DFT results

Calculations on a neutral Ge vacancy in SnGe4SiN8 [I-4] (28-atom cell) with DFT-HSE06 yield an average outward breathing displacement of the defect's nearest neighbours of 0.084 angstrom and a largest atomic shift in the host crystal of 0.231 angstrom.

With DFT-r2SCAN, we obtain for a neutral silver monovacancy (V_Ag) (site 2 of 2) in AgS2 [Cc, No. 9] (36-atom supercell) an average outward breathing displacement of the defect's nearest neighbours of -0.084 angstrom and a largest atomic shift in the host crystal of 0.168 angstrom.

Calculations on a neutral nickel monovacancy (V_Ni) in Hf2TiNi4Si4 [Immm, No. 71] (33-atom supercell) with DFT-r2SCAN yield an average outward breathing displacement of the defect's nearest neighbours of -0.035 angstrom and a largest atomic shift in the host crystal of 0.086 angstrom.

Calculations on a neutral yttrium-on-aluminum antisite defect (Y_Al) (site 2 of 2) in YSc2RhAl3Si2 [Amm2, No. 38] (36-atom supercell) with DFT-r2SCAN yield an average outward breathing displacement of the defect's nearest neighbours of 0.093 angstrom and a largest atomic shift in the host crystal of 0.150 angstrom.

With DFT-r2SCAN, we obtain for a neutral Au vacancy in Ca4AuZn [P4/mmm] (24-atom cell) an average outward breathing displacement of the defect's nearest neighbours of 0.048 angstrom and a largest atomic shift in the host crystal of 0.050 angstrom.

With DFT-PBEsol, we obtain for a neutral Pd vacancy (site 1 of 2) in FePd3 [I4/mmm] (32-atom cell) an average outward breathing displacement of the defect's nearest neighbours of -0.045 angstrom and a largest atomic shift in the host crystal of 0.067 angstrom.

Calculations on a neutral cadmium monovacancy (V_Cd) (site 2 of 3) in Mg3Cd3Se4Te2 [P1, No. 1] (24-atom supercell) with DFT-r2SCAN yield an average outward breathing displacement of the defect's nearest neighbours of -0.018 angstrom and a largest atomic shift in the host crystal of 0.150 angstrom.

Calculations on a neutral magnesium-on-tin antisite defect (Mg_Sn) in MgLaSn [P63/mmc, No. 194] (36-atom supercell) with DFT-r2SCAN yield an average outward breathing displacement of the defect's nearest neighbours of -0.005 angstrom and a largest atomic shift in the host crystal of 0.244 angstrom.

Calculations on a neutral zinc-on-cadmium antisite defect (Zn_Cd) (site 1 of 3) in ordered Cd0.6Hg0.2Zn0.2S [P1, No. 1] (30-atom supercell) with DFT-r2SCAN yield an average outward breathing displacement of the defect's nearest neighbours of -0.168 angstrom and a largest atomic shift in the host crystal of 0.183 angstrom.

Calculations on a neutral zinc-on-tellurium antisite defect (Zn_Te) in La5Zn2Te [I4/mcm, No. 140] (32-atom supercell) with DFT-r2SCAN yield an average outward breathing displacement of the defect's nearest neighbours of -0.087 angstrom and a largest atomic shift in the host crystal of 0.246 angstrom.

With DFT-r2SCAN, we obtain for a neutral sulfur monovacancy (V_S) in ordered PbSnS0.5Se1.5 [R-3m, No. 166] (32-atom supercell) an average outward breathing displacement of the defect's nearest neighbours of -0.072 angstrom and a largest atomic shift in the host crystal of 0.086 angstrom.

Calculations on a neutral calcium monovacancy (V_Ca) (next to 7 Cu) in Ca4Cu3Al [Pmm2, No. 25] (32-atom supercell) with DFT-r2SCAN yield an average outward breathing displacement of the defect's nearest neighbours of 0.078 angstrom and a largest atomic shift in the host crystal of 0.251 angstrom.